{"compound": "reaction RhCp(CO)2* → Rh(CO)2* + (Cp)* on Rh(111) precovered with 1.3 (Cp) per nm²", "system": "1.57 nm² cell", "method": "RPBE//rev-vdW-DF2", "remark": "DFT didn't follow the whole path", "saddle-point energy with respect to the gaseous reactant [eV]": -0.49}
{"compound": "the reaction CH3OH* → CH2OH* + H* on Mo(110) precovered with 7.1 F per nm²", "system": "1.12 nm² cell", "method": "optB88-vdW//rev-vdW-DF2", "remark": "the same calculation in rev-vdW-DF2 missed its lab check on clean surfaces' barriers; the barrier may be too high, as the path starts above the reactants' lowest state; the layer rearranges into a higher form than its reference, and a lower one may exist; any barrier to entering the layer is left out", "saddle-point energy with respect to the gaseous reactant [eV]": 0.16}
{"compound": "reaction Ru(dmbd)(CO)3* → Ru(dmbd)(CO)2* + CO* on Ru(0001)", "system": "dmbd: 2,3-dimethylbutadiene", "method": "r²SCAN+rVV10//rev-vdW-DF2", "remark": "the same calculation in rev-vdW-DF2 missed its lab check", "saddle-point energy with respect to the gaseous reactant [eV]": -4.22}